Calculated properties

Formula & Case & Method & Remark & Equilibrium charge state for E$_F$ = E$_{VBM}$ of a-La$_2$O$_3$ [e] & Stable defect charge for the Fermi level at the bottom of the conduction band of amorphous La$_2$O$_3$ [e] \\
\hline
V_O + NH complex near the a-La$_2$O$_3$/a-SiO$_2$ interface & 1.8 Å into the amorphous La2O3 from interface 1 & DFT-r2SCAN & one site in one model; shallow levels aren't counted; the passivant doesn't stay bonded at the defect; includes a wider rearrangement of the stack; a more oxidized form may be more stable; its depth differs with its charge & 6 & -2 \\